diamond cubic Si [Fd-3m], interstitial Ru, charge -1, spin 1/2, about D2d symmetry by PBEsol on HSE06 geometries => total spin population on the Ru atoms 0.37 electrons, total spin population on the Si atoms 0.63 electrons